| Compound | Case | Method | Result |
|---|---|---|---|
| rock-salt TiN(110) | slab thickness = 7.4 Å | PBEsol | surface energy 3.06 J/m^2 |
| 3R-AgInO2 | neutral silver monovacancy, 28-site supercell, all Δμ = 0 relative to the elemental phases | PBE | formation energy E_f 1.38 eV |